First-principles data

Q: What does r2SCAN meta-GGA give for the Cd23PtSe24(1 1 0) surface (Cm)?
A: The surface energy σ is 0.35 J/m2.